compound; space group; case; functional; remark; result
Sc6Ga2N; Fm-3m, no. 225; (001) biaxial strain, ε = +1%; r²SCAN; -; "resistivity from phonons at 300 K (in the basal plane) 77.79 μΩ cm; resistivity from phonons at 300 K (along c) 78.07 μΩ cm; electron-phonon coupling constant λ 0.487; electrons' mean free path at 300 K 2.649 nm"
MgRhCu2; I-4m2; on the lattice of MgAgCu2; GGA-PBEsol; -; "resistivity from phonons at 300 K (in the basal plane) 12.77 μΩ cm; resistivity from phonons at 300 K (along c) 11.01 μΩ cm; electron-phonon coupling constant λ 0.249; electrons' mean free path at 300 K 9.181 nm"
ordered TiZnIn0.5Ga0.5; P-6m2, no. 187; -; r²SCAN; doubtful; "resistivity from phonons at 300 K (in the basal plane) 48.10 μΩ cm; resistivity from phonons at 300 K (along c) 37.35 μΩ cm; electron-phonon coupling constant λ 0.105; electrons' mean free path at 300 K 14.69 nm"
BaCa; R-3m; -; GGA-PBEsol; -; "resistivity from phonons at 300 K (in the basal plane) 46.93 μΩ cm; resistivity from phonons at 300 K (along c) 54.63 μΩ cm; electron-phonon coupling constant λ 0.328; electrons' mean free path at 300 K 5.152 nm"
LaIrGa3; I4mm, no. 107; -; r²SCAN; -; "resistivity from phonons at 300 K (in the basal plane) 29.21 μΩ cm; resistivity from phonons at 300 K (along c) 53.91 μΩ cm; electron-phonon coupling constant λ 0.747; electrons' mean free path at 300 K 4.287 nm"
Ba2CuZnGa2; P-6m2, no. 187; -; r²SCAN; -; "resistivity from phonons at 300 K (in the basal plane) 48.01 μΩ cm; electron-phonon coupling constant λ 0.837; electrons' mean free path at 300 K 2.368 nm"
Cu2GaAl3; P-4m2; -; r²SCAN; -; "resistivity from phonons at 300 K (in the basal plane) 4.663 μΩ cm; resistivity from phonons at 300 K (along c) 4.974 μΩ cm; electron-phonon coupling constant λ 0.302; electrons' mean free path at 300 K 21.05 nm"
VNi2Ga; P4/mmm, no. 123; -; r²SCAN; -; "resistivity from phonons at 300 K (in the basal plane) 23.94 μΩ cm; resistivity from phonons at 300 K (along c) 18.23 μΩ cm; electron-phonon coupling constant λ 0.610; electrons' mean free path at 300 K 4.442 nm"
TaTiCN; P-6m2, no. 187; with the lattice vectors of TaWCN; GGA-PBEsol; doubtful; "resistivity from phonons at 300 K (in the basal plane) 65.06 μΩ cm; resistivity from phonons at 300 K (along c) 218.2 μΩ cm; electron-phonon coupling constant λ 1.110; electrons' mean free path at 300 K 1.406 nm"
LaYPd4Al2; P-6m2, no. 187; -; r²SCAN; -; "resistivity from phonons at 300 K (in the basal plane) 14.28 μΩ cm; resistivity from phonons at 300 K (along c) 35.06 μΩ cm; electron-phonon coupling constant λ 0.334; electrons' mean free path at 300 K 8.265 nm"
BaSrPtSi; R3m; on the lattice of BaSrPtGe; r²SCAN; -; "resistivity from phonons at 300 K (in the basal plane) 45.62 μΩ cm; resistivity from phonons at 300 K (along c) 1258 μΩ cm; electron-phonon coupling constant λ 0.301; electrons' mean free path at 300 K 7.244 nm"
SrNiGaGe2; I4mm, no. 107; with the lattice vectors of SrNiSnGe2; GGA-PBEsol; -; "resistivity from phonons at 300 K (in the basal plane) 26.03 μΩ cm; resistivity from phonons at 300 K (along c) 18.88 μΩ cm; electron-phonon coupling constant λ 0.327; electrons' mean free path at 300 K 9.428 nm"